| compound | symmetry | theory | theoretical E_gap [eV] |
|---|---|---|---|
| Ca2(SO4)(OH)2 | C2/c | HSE | 7.07 |
| BaTa2F12 | P1 | HSE | 7.96 |
| Ba4AuI2Cl | P2/m | HSE | 0.00 |
| RbBa3BiO6 | R-3c | HSE | 3.13 |
| Tl5SbSe4 | C2/m | r2SCAN+rVV10 | 0.27 |
| Co2Ti3P6TeO24 | R3 | HSE | 1.72 |
| lithium orthoniobate (Li3NbO4) | C2/m | r²SCAN | 2.86 |
| KAg2Zn2Cl7 | R32 | HSE | 4.61 |
| ordered Zr0.5Ti1.5Pd | P4mm | r²SCAN | 0.00 |
| Zr6Sb2N | C2/m | r²SCAN | 0.00 |
| Na2Ni3O6 | P-1 | HSE | 0.14 |
| AgBi2SbS5 | Cmc2_1 | HSE | 1.06 |
| La8As3Te4S | R-3m | r2SCAN+rVV10 | 0.00 |
| La4TiN5 | I4 | r²SCAN | 0.00 |
| CaZnPI | R-3m | HSE | 1.95 |
| InCrAsO6 | P4_2nm | HSE | 1.72 |